First-principles data

## titanium disilicide in Cmcm, 0.2 at% Si above stoichiometry
PBEsol + transition-state theory with r2SCAN vibrations results
remark: the same calculation in r2SCAN missed its lab check on diffusion in compounds; leaves out a mechanism that could be faster; a lower path may exist
diffusion activation energy Q of Ti along [010] for net transport, not tracer diffusion, at 300 °C: 4.75 eV
log₁₀ of the b-axis Ti diffusivity for net mass transport (not the tracer diffusivity) in cm²/s at 100 °C: -63.3
log₁₀ of the b-axis Ti diffusivity for net mass transport (not the tracer diffusivity) in cm²/s at 300 °C: -40.9
log₁₀ of the b-axis Ti diffusivity for net mass transport (not the tracer diffusivity) in cm²/s at 400 °C: -34.7